Computed values

formula & symmetry & functional & remark & net spin moment [Bohr magnetons per atom] \\
\hline
tetragonal Mn14LiS14I & I-4 & HSE06 & - & 0.0 \\
orthorhombic ReWLi2N4 & Pmma & r²SCAN & - & 0.0 \\
cubic FeLiO2 & Fd-3m & r²SCANh & - & 1.2 \\
rhombohedral perovskite CeBaO3 & - & r²SCAN+U & - & 0.0 \\
orthorhombic BeBaO2 & Cmce & r²SCAN+rVV10 & - & 0.0 \\
monoclinic Ni3NaO6 & C2/m & r²SCAN+U & the magnetic order is undecided & 0.1 \\
tetragonal Al5MgBa2Si2 & P-4m2 & r²SCAN & - & 0.0 \\
rhombohedral PdZnF6 & R-3 & r²SCAN+rVV10 & - & 0.0 \\
TlI-type SnS & - & optB86b-vdW & - & 0.0 \\
orthorhombic ZnSiN2 & - & r²SCAN+rVV10 & - & 0.0 \\
monoclinic Fe3Te4 & C2/m & r²SCAN & the magnetic order is undecided & 0.0 \\
triclinic SrLi3SiO3N & P-1 & r²SCAN & - & 0.0 \\
triclinic HfTa5O23P4F3 & P-1 & r²SCAN+rVV10 & - & 0.0 \\
Na8Ta9N18 & C2/m & r²SCAN & - & 0.0 \\
YPtSb & F-43m & r²SCAN & - & 0.0 \\
triclinic Ac7Ca14P6NI28 & P1 & r²SCAN & - & 0.0 \\
monoclinic As2TeSe2 & C2/m & r²SCAN+rVV10 & - & 0.0 \\
WGaSn & P4/nmm & r²SCAN & - & 0.0 \\
HoZnPO & R-3m & r²SCAN & 4f moments left out & 0.0 \\
orthorhombic Cd2SbN3 & Cmc2_1 & r²SCAN+rVV10 & - & 0.0 \\
hexagonal W2Ti2C3N & P6_3/mmc & r²SCAN & - & 0.0 \\
Cu4(SeO3)(SeO4)3 & Pm & r²SCAN+U+rVV10 & - & 0.0 \\
monoclinic IrCu2O5 & C2/c & r²SCAN & - & 0.0 \\
rhombohedral Ba8As3Te3 & R3 & r²SCAN & the magnetic order is undecided & 0.0 \\